With r2SCAN, we obtain for triclinic Pb5TeSe4 (space group P-1) a cell volume per atom of 30.5 A^3/atom.
Calculations on tetragonal BeCu2I4 (space group I-42m) with r2SCAN+D4 yield a cell volume per atom of 29.0 A^3/atom.
With HSE06, we obtain for monoclinic Cs3KAg2As2 (space group Pm) a cell volume per atom of 36.2 A^3/atom.
With r2SCAN, we obtain for trigonal Rb2NaRhCl6 (space group P-3m1) a cell volume per atom of 28.0 A^3/atom.
Calculations on monoclinic BaZrSn2O7 (space group C2) with PBEsol yield a cell volume per atom of 16.0 A^3/atom.
With r2SCAN, we obtain for Ag6ZnGa5 (space group C2/m) a cell volume per atom of 16.8 A^3/atom.
With r2SCAN, we obtain for rhombohedral LaCsSeTe (space group R3m) a cell volume per atom of 40.0 A^3/atom.
With r2SCAN, we obtain for hexagonal V2ZnN (space group P63/mmc) a cell volume per atom of 11.5 A^3/atom.
With r2SCAN+D3(BJ), we obtain for Sc4Te3SeCl4 (space group Fmm2) a cell volume per atom of 27.6 A^3/atom.
With MEAM (force field), we obtain for PdNi3 (space group R-3m) a cell volume per atom of 12.1 A^3/atom.
With PBEsol, we obtain for monoclinic In5N2As2Sb (space group Cm) a cell volume per atom of 23.1 A^3/atom.
Calculations on monoclinic W2Mo4NbCrC8 (space group Cm) with MACE-MPA-0 (machine-learned potential) yield a cell volume per atom of 10.3 A^3/atom.
Calculations on orthorhombic CoPt3Cu2 (space group Pmm2) with PBEsol yield a cell volume per atom of 13.3 A^3/atom.
Calculations on monoclinic Sc8PdCu2 (space group C2/m) with PET-MAD-S 1.6 (machine-learned potential) yield a cell volume per atom of 20.5 A^3/atom.
Calculations on tetragonal Al4PAs2Sb (space group I-4) with optB88-vdW yield a cell volume per atom of 24.8 A^3/atom.
Calculations on orthorhombic Zr2PtPdAl2 (space group Amm2) with PET-OMAD-S (machine-learned potential) yield a cell volume per atom of 16.8 A^3/atom.
Calculations on Pd4Cd2Ag3 (space group Immm) with PBEsol yield a cell volume per atom of 16.1 A^3/atom.
With PET-OMat-S (machine-learned potential), we obtain for triclinic VNi4Ga (space group P-1) a cell volume per atom of 11.6 A^3/atom.
With PET-OMat-S (machine-learned potential), we obtain for tetragonal WMo8 (space group I4/mmm) a cell volume per atom of 15.8 A^3/atom.
With PBEsol, we obtain for rhombohedral Mg2Cd3Te5 (space group R3m) a cell volume per atom of 33.9 A^3/atom.
Calculations on monoclinic Hf6N5 (space group C2/m) with PBEsol yield a cell volume per atom of 12.4 A^3/atom.
Calculations on BaSr2Fe3O9 (space group P-3m1) with PBEsol yield a cell volume per atom of 11.1 A^3/atom.
With r2SCAN, we obtain for orthorhombic CaAu2SiSe4 (space group I222) a cell volume per atom of 26.5 A^3/atom.
Calculations on orthorhombic PdGeS (space group Pca21) with PET-OMat-S (machine-learned potential) yield a cell volume per atom of 17.6 A^3/atom.
Calculations on trigonal LaZrPd2Sb2 (space group P-3m1) with PET-OMat-S (machine-learned potential) yield a cell volume per atom of 22.6 A^3/atom.
With r2SCAN, we obtain for monoclinic Au5Cu2 (space group C2/c) a cell volume per atom of 16.0 A^3/atom.
With HSE06, we obtain for tetragonal AlAsS4 (space group I-4) a cell volume per atom of 24.7 A^3/atom.
With PBEsol, we obtain for tetragonal Cs3NaS2 (space group P-4m2) a cell volume per atom of 38.9 A^3/atom.
Calculations on monoclinic La2Cs2SeSTe2 (space group Pm) with r2SCAN+D4 yield a cell volume per atom of 38.6 A^3/atom.
Calculations on hexagonal Ti6CuAl2 (space group P-62m) with r2SCAN+SOC yield a cell volume per atom of 16.3 A^3/atom.
With PET-OMat-S (machine-learned potential), we obtain for monoclinic CaAgGe2 (space group P21/m) a cell volume per atom of 21.9 A^3/atom.
Calculations on tetragonal MgGa2Te4 (space group I-42m) with PBEsol yield a cell volume per atom of 31.1 A^3/atom.